We ran HSE06 on TiAuGa intermetallic (F$\bar{4}$3m) (-1.2% isotropic strain within the (001) plane) and found that its calculated minimum direct band gap is 1.278 eV.